| Formula | Space group | System | Functional | Result |
|---|---|---|---|---|
| CdZnGa4O8 | C2/m, monoclinic | (001) in-plane biaxial strain of -0.5% | PBE | lattice constant a 10.36 Å; lattice parameter b 6.120 Å; unit-cell edge length c 6.001 Å; crystallographic density D_x 6.152 g cm⁻³; average nearest-neighbor distance 1.957 Å; shortest Zn–X distance (X in the first shell) 2.099 Å |
| ordered Ga0.25Al0.75N | P3m1, trigonal | (0001) in-plane biaxial strain of -0.5% | PBEsol | lattice strain perpendicular to the (0001) planes 0.274 % |